DFT results

- RuV, (110)-oriented film, thickness of about 13 Å, with substitution of the outermost Ru by Cu: r2SCAN meta-GGA spin polarisation near the Fermi level 58.98 %, largest spin moment on one atom 2.068 μB
- InPdCoHf in F-43m: DFT (PBEsol) (remark: doubtful: the average over energy may be far from the value at the Fermi level itself, and can even change the other way) spin polarisation near the Fermi level -9.64 %
- Al6CuAg in Fm-3m, Mn substituting for Cu, 1/4 substitution: HSE12 (remark: doubtful) spin polarisation near the Fermi level -0.09 %
- Fe4LaSr3O12 in Im-3m: DFT (PBEsol) (remark: doubtful) spin polarisation near the Fermi level -47.51 %
- Ir3Fe in Pm-3m, In substituting for Fe, 1/8 substitution: TM spin polarisation near the Fermi level 25.22 %
- CuNi2 in I41/amd, (001) slab, film 10.5 angstroms in thickness: HISS (remark: doubtful) spin polarisation near the Fermi level 43.85 %
- Ni2As in Fm-3m, Fe substituting for Ni, 1/16 substitution: HSE06 hybrid DFT (remark: doubtful) spin polarisation near the Fermi level 7.80 %, net spin moment of the cell 13.15 μB
- L10 PtNi in P4/mmm, Cd substituting for Pt, 6.25% Cd doping: vdW-DF-cx (remark: doubtful) spin polarisation near the Fermi level -30.92 %, net spin moment of the cell 13.68 μB, largest spin moment on one atom 0.622 μB
- Co2NbTe3 in P21/m, nanosheet, 1-layer slab: rVV10 (remark: doubtful: differences from other cells or methods may come from unequal k-meshes, smearings or other settings) spin polarisation near the Fermi level -41.90 %
- NdTe (neodymium monotelluride), (001)-oriented film, thickness of about 10 Å, with substitution of the outermost Nd by Y: DFT (PBEsol) spin polarisation near the Fermi level 70.76 %, largest spin moment on one atom 3.456 μB
- Co3PtNi2, (001) film, about 10 Å thick, with Fe for the outermost Co: r2SCAN meta-GGA (remark: doubtful) spin polarisation near the Fermi level -69.08 %
- Ti4V3C3N4 in R3m, Mn substituting for V (site 3 of 3), 16.7% Mn: N12 spin polarisation near the Fermi level 0.94 %, net spin moment of the cell 2.905 μB, largest spin moment on one atom 2.543 μB